{"formula": "Cu₂BeSnTe₄", "sg": "#82", "case": "(123)-oriented surface", "xc": "r²SCAN+rVV10", "remark": "may be polar", "surface energy [J/m2]": 0.6}
{"formula": "ZnBeSe2", "sg": "I-42d", "xc": "G0W0 with spin-orbit coupling", "calculated energy gap [eV]": 4.0}
{"formula": "Be2GeS4", "sg": "I-4", "xc": "r2SCAN meta-GGA", "E_f [eV/atom]": -0.8}
{"formula": "ScRu₃B₂", "sg": "#191", "xc": "r2SCAN meta-GGA", "B_0 [GPa]": 248}
{"formula": "Sr2AlVO6", "sg": "Fm-3m", "xc": "r2SCAN meta-GGA", "B_0 [GPa]": 191}
{"formula": "AuPO₄", "sg": "#15", "xc": "HSE06 hybrid DFT", "calculated lowest direct bandgap [eV]": 3.56, "calculated E_g (with SOC) [eV]": 3.64}
{"formula": "Hf8C4N3", "sg": "C2/m", "xc": "r2SCAN meta-GGA", "B_0 [GPa]": 239}
{"formula": "CsCdGaTe3", "sg": "C2/c", "case": "temperature: 300", "xc": "Boltzmann equation in PET-MAD, on a structure that the potential relaxed and DFT didn't", "directionally averaged lattice contribution to the thermal conductivity at 300 K (MLFF + BTE) [W m-1 K-1]": 0.48, "largest principal value of the lattice thermal conductivity tensor at 300 K (machine learning interatomic potential, phonon BTE) [W m-1 K-1]": 0.58, "smallest eigenvalue of κ_lat (ML potential, phonon BTE, T = 300 K) [W m-1 K-1]": 0.28, "κ_L anisotropy (max/min) at 300 K from the phonon BTE with an ML potential": 2.07, "average lattice thermal conductivity without isotope scattering at 300 K from the Boltzmann transport equation with a machine-learned interatomic potential [W m-1 K-1]": 0.49, "mean relative phonon linewidth at 300 K (BTE, machine-learning potential) [%]": 3.31}